At the r2SCAN+rVV10 level, a bilayer of α-In2Se3-type In2S3 (fourfold side up) on α-In2Se3-type In2S3 (fourfold side down) with its upper layer shifted 5/12 of the cell's long diagonal from AbBcA AcBbA stacking (under a vertical pressure of 1 GPa, sites lettered from the bottom, anions in capitals, AbBcA BaCcB is at 1/3) (remark: not checked against measurements; a layer's own planes slip at some shifts, so it may keep its form only by symmetry) shows an energy (enthalpy) relative to AbBcA BaCcB stacking of 14.99 meV per unit cell, a d_int (distance between the layers' facing atomic planes) of 2.871 Å and an electrostatic potential offset between vacuum plateaus (top minus bottom) of 18.3 mV.
According to r2SCAN, an In atom (bonded to 6 O; 3.79 Å from the defect) at an O vacancy holding one H (charge -1; as H on metal; the missing O was bonded to 1 In, 1 Ga and 2 Zn; nearest metals Zn at 1.6 Å, Ga at 1.7 Å, Zn at 2.0 Å, In at 2.6 Å and Zn at 3.2 Å) in amorphous In-Ga-Zn-O (In:Ga:Zn = 4:2:3) (remark: not checked against measurements; a learned potential made the glass; it may ionize in a larger cell; metals trap two of the electrons, and in HSE06 such forms are almost never as stable as charge +1; without the cell's charged background, about 0.2 eV higher per unit of positive charge; with the core hole its sign may differ) has an initial-state In 1s core-level binding energy shift relative to the In average in the defect-free film of -0.10 eV and a change in the atom's initial-state In 1s binding energy on introducing the defect of 0.09 eV.
At the r2SCAN level, an In atom (bonded to 6 O; 3.85 Å from the defect) at an O vacancy with one H 3.0 Å away (charge -1; as H on metal; the missing O was bonded to 1 In and 2 Zn; the metals nearest to the vacant site are In at 1.5 Å, Zn at 1.7 Å, Zn at 2.6 Å, Ga at 3.1 Å and Zn at 3.1 Å) in amorphous In-Ga-Zn-O (In:Ga:Zn = 1:1:4) (remark: not checked against measurements; a learned potential made the glass; metals trap two of the electrons, and in HSE06 such forms are almost never as stable as charge +1; without the cell's charged background, about 0.2 eV higher per unit of positive charge; with the core hole its sign may differ) shows an initial-state In 1s core-level binding energy shift relative to the In average in the defect-free film of 0.02 eV and a change in the atom's initial-state In 1s binding energy on introducing the defect of -0.07 eV.
At the r2SCAN molecular dynamics level, one impact of a neutral 50 eV Ar atom on WSe2 monolayer (incident perpendicular to a 0 K slab, targeted 0.1 Å from the middle of the widest opening between the top atoms, undeflected path passing 1.81 Å from one top Se atom and 1.94 Å from another, depths positive below and negative above the uppermost host atom) (remark: one trajectory, not a mean) shows an instantaneous separation r between the projectile and its nearest neighbour at 23 fs of 1.91 Å, an instantaneous separation r between the projectile and its nearest neighbour at 28.7 fs of 2.07 Å, an instantaneous separation r between the projectile and its nearest neighbour at 40.7 fs of 1.91 Å, an instantaneous separation r between the projectile and its nearest neighbour at 61.7 fs of 2.11 Å, an instantaneous separation r between the projectile and its nearest neighbour at 80.5 fs of 3.30 Å and an instantaneous separation r between the projectile and its nearest neighbour at 92.2 fs of 4.34 Å.